Calculated properties

tetragonal perovskite NbKO3, kelvin: 425 by dynamics in feram => Tc from effective-Hamiltonian MD in feram 426 K, polarization from feram effective-Hamiltonian MD at 425 K 36.7 μC cm⁻²